First-principles data

| Crystal | Functional | Remark | Energy of substitutional O above the most favourable O configuration there [eV] | Energy difference between interstitial O and the most stable state of O there [eV] |
|---|---|---|---|---|
| diffusive transport of oxygen in the bulk of rhodium | RPBE+D4 | the same calculation in r2SCAN missed its lab check | 0.38 | 0.00 |
| O diffusion along the Σ13 (431)[-111] symmetric tilt grain boundary in bcc Mo | RPBE | the same calculation in r2SCAN missed its lab check | 0.54 | 0.00 |